Computed values

Calculations on tetragonal NbV5Sn2 in P-4m2 with r2SCAN yield a magnetization M of 0.0 μ_B/atom.
Calculations on monoclinic K2AcNpTe4 in P2/m with r2SCAN+rVV10 yield a magnetization M of 0.0 μ_B/atom.
Calculations on tetragonal BaPd2AsP in I4/mmm with r2SCAN yield an Im ε_inter at ħω = 3 eV of 10 and an Im ε_inter at ħω = 5 eV of 6.7.
With r2SCAN, we obtain for tetragonal Rb2ScSi4O10F in I4/m a Rb 4p orbital occupancy per atom of 6.0, a normalized first moment of the occupied Rb 4p projected density of states about the VBM of -8.37 eV, a Sc 3d orbital occupancy per atom of 1.1, a normalized first moment of the occupied Sc 3d projected density of states about the VBM of -2.90 eV, a Si 3p orbital occupancy per atom of 0.9 and a normalized first moment of the occupied Si 3p projected density of states about the VBM of -4.74 eV.
With r2SCAN + spin-orbit coupling, we obtain for monoclinic IrSeI in C2/m a spin splitting of the valence band of 0.00 meV, a valence-band spin-splitting coefficient α of 0.00 eV Å, a conduction-band spin splitting of 0.00 meV and a conduction band spin splitting parameter αc of 0.00 eV Å.
With r2SCAN+rVV10, we obtain for monoclinic In4Te3Se in P2/c a DOS(EF) of 0.46 per eV per atom.
Calculations on CaCN2 in R-3m with r2SCAN yield an electric field gradient Vzz at N of 1.49 ×10²¹ V/m², an EFG asymmetry parameter η at the N site of 0.00, an absolute value of eQV_zz/h at the nitrogen nucleus of 0.736 MHz and a frequency of the uppermost N NQR line of 0.552 MHz.
Calculations on monoclinic TlInF4 in C2/c with r2SCAN yield an electric field gradient Vzz at Tl of -7.57 ×10²¹ V/m², an EFG asymmetry parameter η at the Tl site of 0.66, an electric field gradient Vzz at In of -10.0 ×10²¹ V/m², an EFG asymmetry parameter η at the In site of 0.06, an absolute value of eQV_zz/h at the indium nucleus of 187 MHz and a frequency of the uppermost In NQR line of 31.2 MHz.
Calculations on the 119Sn Mössbauer spectrum of Ca2Rh5Ga2Sn in P4/mbm with r2SCAN yield a Sn isomer shift δ (vs. CaSnO3 or SnO2) of 1.40 mm/s, a Sn Mössbauer ΔEQ of -0.89 mm/s, an electric field gradient Vzz at Sn of 10.8 ×10²¹ V/m² and an EFG asymmetry parameter η at the Sn site of 0.00.
With r2SCAN+U, we obtain for triclinic Rb2Co(H2P2O7)2·2H2O in P-1 a linear pressure coefficient of Eg of -13.3 meV/GPa, a computed V(dE_g/dV) of 0.30 eV, a computed aV (lowest direct gap) of 0.30 eV, a logarithmic volume derivative of the magnetic moment of -0.01 and a bulk modulus under hydrostatic loading of 22.7 GPa.
Calculations on Sr2Pt3CuGe4 in P-4m2 with r2SCAN yield an average Bader charge of Sr of 1.42 e, an average Bader charge of Pt of -1.15 e, an average Bader charge of Cu of -0.07 e and an average Bader charge of Ge of 0.17 e.
With r2SCAN, we obtain for monoclinic Sr4Ru4O11 in Pm a volumetric mass density of 6.36 g/cm^3.